DFT results

r2SCAN predicts that Mg₅Ga₆ in P6₃/mcm has a real part of the dielectric constant at a wavelength of 633 nm of -15 and an ε″(633 nm) of 36.
r2SCAN predicts that Hf₄Pd in I4/mmm has a real part of the dielectric constant at a wavelength of 633 nm of -2.8 and an ε″(633 nm) of 19.
r2SCAN+U gives Sr2MnCrO6 in P4/mmm a real part of the dielectric constant at a wavelength of 633 nm of 6.8 and an ε″(633 nm) of 2.8.
r2SCAN gives CaScSn6 in P4/mmm a real part of the dielectric constant at a wavelength of 633 nm of -23 and an ε″(633 nm) of 27.
r2SCAN+rVV10 predicts that Sr₂Pd₃Bi₄ in Fmmm has a real part of the dielectric constant at a wavelength of 633 nm of 1.2 and an ε″(633 nm) of 17.
r2SCAN predicts that InGa2Al in P4/mmm has a real part of the dielectric constant at a wavelength of 633 nm of -57 and an ε″(633 nm) of 18.
r2SCAN+rVV10 predicts that Ba₂YMg₂Bi₄ in C2/m has a real part of the dielectric constant at a wavelength of 633 nm of 16 and an ε″(633 nm) of 12.
r2SCAN predicts that ordered Ta₁.₅Nb₀.₅GaB in P3m1 has a real part of the dielectric constant at a wavelength of 633 nm of 6.0 and an ε″(633 nm) of 18.
r2SCAN predicts that ThPd₆Hg in P4/mmm has a real part of the dielectric constant at a wavelength of 633 nm of 12 and an ε″(633 nm) of 17.
r2SCAN predicts that BaPdGaGe₂ in I4̄m2 has a real part of the dielectric constant at a wavelength of 633 nm of -4.7 and an ε″(633 nm) of 21.
r2SCAN gives TlBa4Bi3O12 in C2/m a real part of the dielectric constant at a wavelength of 633 nm of 2.3 and an ε″(633 nm) of 2.2.
r2SCAN predicts that SrAg9Zn3 in C2/m has a real part of the dielectric constant at a wavelength of 633 nm of -19 and an ε″(633 nm) of 11.